Computed values

With HSE06, we obtain for Hg2Be3Se3Te2 (space group No. 8) a mean Be-site bond distance (CN = 4) of 2.362 Å.